Computed values

* Sn2GeSi [P-3m1], (10-10) surface, 3.7 Å film, hydrogen-capped: r2SCAN ionization potential (IP) 4.48 eV
* Ag3In2GaSe6 [C2/m]: PET-OMAD-S (machine-learned potential) bulk modulus B<sub>0</sub> 70 GPa
* PtSi<sub>2</sub>Ti<sub>2</sub> [P4/mbm, tetragonal]: HSE06 bulk modulus B<sub>0</sub> 188 GPa
* La3Pd4Ge4 [C2/m], Ga substituting for Ge (5-fold site), 1 in 12: rev-vdW-DF2 density of states within about 0.4 eV of the Fermi energy 0.654 states/eV per atom